First-principles data

Compound & Symmetry & measured & Functional & Remark & Result \\
\hline
Ba2SiSe4 & P21/m & - & HSE06 & - & theoretical direct gap Eg^dir 3.25 eV; theoretical band gap in the presence of spin-orbit coupling 3.19 eV \\
Cu2MgSiTeSe3 & Pmn21 & - & HSE06 & - & theoretical direct gap Eg^dir 1.79 eV; theoretical band gap in the presence of spin-orbit coupling 1.73 eV; mass density 4.78 g/cm³; formation energy ΔEcp relative to the most competing phases 28 meV atom⁻¹ \\
MgHg3Se4 & P-43m & - & r²SCANh & - & theoretical direct gap Eg^dir 0.76 eV; mass density 6.87 g/cm³; formation energy ΔEcp relative to the most competing phases 11 meV atom⁻¹ \\
hematite (Fe2O3) & - & smallest direct gap 2.58 eV (corundum, photoelectrochemical spectral response), density 5.1 g/cm³ (hematite) & HSE06 & - & theoretical direct gap Eg^dir 3.44 eV; mass density 5.28 g/cm³; formation energy ΔEcp relative to the most competing phases -114 meV atom⁻¹ \\
HfZr3O8 & I-42m & - & HSE06 & - & theoretical direct gap Eg^dir 5.88 eV \\
Er2TeO6 & P42/mnm & - & HSE06 & 4f levels left out & theoretical direct gap Eg^dir 4.80 eV \\
RbCaSb & P4/nmm & - & HSE06 & - & theoretical direct gap Eg^dir 2.30 eV; theoretical band gap in the presence of spin-orbit coupling 2.09 eV \\
BaV4O10 & P-1 & - & r²SCAN+U & - & theoretical direct gap Eg^dir 1.24 eV \\
spinel MgSc2Te4 & - & - & HSE06 & - & theoretical direct gap Eg^dir 1.13 eV; theoretical band gap in the presence of spin-orbit coupling 0.81 eV \\
Sr6CdSn(BO3)6 & R-3 & - & HSE06 & - & theoretical direct gap Eg^dir 5.70 eV; theoretical band gap in the presence of spin-orbit coupling 5.58 eV \\
Cd2SnGeP4 & I-4 & - & HSE06 & - & theoretical direct gap Eg^dir 1.40 eV; theoretical band gap in the presence of spin-orbit coupling 1.39 eV \\
La2O2(CO3) & C2/c & - & r2SCAN & - & theoretical direct gap Eg^dir 4.35 eV \\